Computed values

crystal & symmetry & system & method & remark & result \\
\hline
p(2×1)-O/Mo(110) (0.5 ML, threefold hollow) & - & C atom (bonded to 3 C) of intact adsorbed benzaldehyde, surface coverage 0.89 nm⁻² & RPBE ΔSCF on r²SCAN+rVV10 geometries & not checked against measurements & core-level C 1s binding-energy shift (relative to C bonded to 3 C in gaseous benzaldehyde, after adding the adsorbate-free surface's work function) -1.68 eV \\
pristine β-Si$_{3}$N$_{4}$(0001) & - & C atom (in C2H5Zn; bonded to 3 H and C) of reacted ZnEt2 (split into C2H5Zn (on N and Si) and C2H5 (on Si)), surface coverage 0.67 nm⁻² & PBEsol ΔSCF on r²SCAN+rVV10 geometries & not checked against measurements; the surface is metastable, as it has a lower form; other products may be lower & core-level C 1s binding-energy shift (relative to C bonded to 3 H and C in gaseous ZnEt2) -0.12 eV \\
RuAl(110) (clean surface) & - & C atom (in C11H22HfN3; bonded to H and 2 C, and to Ru of the surface; one of 2 alike) of reacted HfCp(NMe2)3 (split into C11H22HfN3 (on Al and Ru) and H (on Ru)), surface coverage 1.00 nm⁻² & r²SCAN ΔSCF on r²SCAN+rVV10 geometries & not checked against measurements; other products may be lower & core-level C 1s binding-energy shift (relative to C bonded to H, 2 C and Hf in gaseous HfCp(NMe2)3, after adding the adsorbate-free surface's work function) -1.25 eV; initial-state part of the C 1s shift (relative to C bonded to H, 2 C and Hf in gaseous HfCp(NMe2)3, after adding the adsorbate-free surface's work function) 1.21 eV; final-state (screening) part of the C 1s shift (relative to C bonded to H, 2 C and Hf in gaseous HfCp(NMe2)3, after adding the adsorbate-free surface's work function) -2.46 eV \\
α-aluminum(III) oxide & #167 & (C$_\text{Al}$–V$_\text{O}$) defect complex, charge +3, atom: C with 3 O at 1.29 to 1.30 Å, part of the defect & HSE06 ΔSCF on r²SCAN geometries & such values missed their lab check & C 1s core-level shift with respect to C_Al in the +1 charge state 0.66 eV \\
bare Si(100) in the p(2×2) buckled-dimer reconstruction & - & C atom (bonded to 3 H and Si; one of 3 alike) of intact adsorbed SiMe3(OMe), surface coverage 0.85 nm⁻² & PBEsol ΔSCF on r²SCAN+rVV10 geometries & not checked against measurements; at best metastable, as a reacted form is lower & core-level C 1s binding-energy shift (relative to C bonded to 3 H and Si in gaseous SiMe3(OMe)) -0.27 eV \\
α-cristobalite SiO2(101) with 4.9 single silanols per nm² & - & C atom (in a molecule with no bond to the surface; bonded to 3 H and N; one of 8 alike) of intact adsorbed Sn(NMe2)4, coverage 0.61 per nm² & HSE06 ΔSCF on r²SCAN+rVV10 geometries & not checked against measurements & C 1s core-electron binding energy shift (ΔCEBE) relative to C attached to 3 H and one N in gaseous Sn(N(CH3)2)4 0.73 eV \\
Ir(111), with a quarter layer of O in fcc hollows (2×2) & - & C atom (bonded to 3 H and S) of intact adsorbed MeSH, coverage 0.98 per nm² & PBEsol ΔSCF on r²SCAN+rVV10 geometries & not checked against measurements & core-level C 1s binding-energy shift (relative to C bonded to 3 H and S in gaseous MeSH, after adding the adsorbate-free surface's work function) -1.14 eV \\
Ru(0001) surface with a 1/4 ML p(2×2) oxygen adlayer in hcp hollow sites & - & C atom (bonded to 2 H, N and C; C-N 1.41 Å, C-C 1.51 Å) of intact adsorbed NEt3, surface coverage 0.99 nm⁻² & RPBE ΔSCF on r²SCAN+rVV10 geometries & not checked against measurements & core-level C 1s binding-energy shift (relative to C bonded to 2 H, N and C in gaseous NEt3, after adding the adsorbate-free surface's work function) -0.82 eV \\
Co(0001) (clean surface) & - & C atom (in C4H4S; bonded to H, C and S, and to Co of the surface) of reacted thiophene (rearranged), surface coverage 1.19 nm⁻² & RPBE ΔSCF on r²SCAN+rVV10 geometries & not checked against measurements; other products may be lower & core-level C 1s binding-energy shift (relative to C bonded to H, C and S in gaseous thiophene, after adding the adsorbate-free surface's work function) -1.66 eV \\
unfunctionalized (0001) face of hexagonal La$_{2}$O$_{3}$ & - & C atom (in C2H3O2; bonded to 2 O and C, and to La of the surface) of reacted acetic acid (split into C2H3O2 (on La) and H (on O)), surface coverage 0.83 nm⁻² & r²SCAN ΔSCF on r²SCAN+rVV10 geometries & not checked against measurements; other products may be lower; a little less sure, as it converged slowly & BE(C 1s) − BE(C 1s, C bonded to 2 O and C in AcOH gas) -2.08 eV; core-hole screening contribution to the C 1s binding energy shift with respect to C bound to 2 O and another C in gaseous AcOH -1.91 eV \\
aminated m-HfO$_{2}$(001) with 3.8 bridging NH$_{2}$/nm² and 3.8 bridging OH/nm² & - & C atom (bonded to 2 H, C and S) of intact adsorbed EtSH, surface coverage 0.95 nm⁻² & PBEsol ΔSCF on r²SCAN+rVV10 geometries & not checked against measurements; the surface is metastable, as it has a lower form & core-level C 1s binding-energy shift (relative to C bonded to 2 H, C and S in gaseous EtSH) -0.96 eV \\
bare a-InGaZnO$_{4}$ & - & C atom (in C2H5Zn; bonded to 2 H, C and Zn) of reacted ZnEt2 (split into C2H5Zn (on O) and C2H5 (on In)), surface coverage 0.86 nm⁻² & HSE06 ΔSCF on r²SCAN+rVV10 geometries & not checked against measurements; one small patch, and a learned potential made the glass; other products may be lower & core-level C 1s binding-energy shift (relative to C bonded to 2 H, C and Zn in gaseous ZnEt2) -0.64 eV \\
bare TiN(100) & - & C atom (bonded to 3 H and Al) of intact adsorbed AlMe2Cl, coverage 0.86 per nm² & RPBE ΔSCF on r²SCAN+rVV10 geometries & not checked against measurements & C 1s binding energy plus the adsorbate-free surface's work function, minus the 1s binding energy of C bonded to 3 H and Al in gaseous AlMe2Cl -2.83 eV \\
anatase TiO$_{2}$(001) hydroxylated to 4.7 terminal OH groups/nm² & - & C atom (in C9H21O6Ti; bonded to 2 O and 2 C) of the adsorbed product of the step O-Ti(OiPr)3* + O3 → O-Ti(OiPr)2(OCMe2-OOOH)* (earlier: Ti(OiPr)4 binds at O-H and loses OiPr as iPrOH), surface coverage 0.78 nm⁻² & PBEsol ΔSCF on r²SCAN+rVV10 geometries & not checked against measurements; the real surface's full reconstruction is left out; the product may have lower forms & core-level C 1s binding-energy shift (relative to C bonded to H, O and 2 C in gaseous Ti(OiPr)4) 1.22 eV \\
bare Ge(100) in the p(2×2) buckled-dimer reconstruction & - & C atom (bonded to 3 H and N; one of 2 alike) of intact adsorbed SiMe3(NMe2), surface coverage 0.78 nm⁻² & r²SCAN ΔSCF on r²SCAN+rVV10 geometries & not checked against measurements & shift in carbon 1s binding energy from its value for C bonded to 3 H and one N in N,N-dimethyltrimethylsilylamine vapour -0.48 eV; initial-state component of the C 1s chemical shift with respect to C with one N and 3 H neighbours in N,N-dimethyltrimethylsilylamine vapour 1.53 eV; final-state term of ΔE$_{B}$(C 1s) relative to C bonded to 3 H and N in gaseous (CH3)3SiN(CH3)2 -2.01 eV \\
clean CoSi$_{2}$(111) surface with Si–Co–Si trilayer termination & - & C atom (bonded to 3 H and N; one of 8 alike) of intact adsorbed Hf(NMe2)4, surface coverage 0.91 nm⁻² & r²SCAN ΔSCF on r²SCAN+rVV10 geometries & not checked against measurements & C 1s XPS chemical shift vs. C bonded to 3 H and N in tetrakis(dimethylamido)hafnium vapor with the work function of the adsorbate-free surface added -0.28 eV; initial-state shift ΔE$_{init}$(C 1s) relative to C bonded to 3 H and N in a free Hf(NMe2)4 molecule, corrected by adding the work function of the slab without adsorbate 1.83 eV; final-state (screening) part of the C 1s shift (relative to C bonded to 3 H and N in gaseous Hf(NMe2)4, after adding the adsorbate-free surface's work function) -2.11 eV \\